r²SCAN gives the (110) surface of Zn2SiO5 (Imm2) a surface energy of 1.1 J/m2.
r²SCAN predicts that the (31-3) surface of Sr3Al10Si2 (C2/m) has a surface energy of 0.7 J/m2.
r2SCAN+rVV10 gives the (110) surface plane of CsSiF$_5$ (C2) a surface energy of 0.2 J/m2.
r²SCAN gives the (001) surface plane of Mo$_4$Cr$_4$Mn$_4$Si$_{23}$ (C2) (NM calculation) (remark: may be polar) a surface energy of 1.9 J/m2.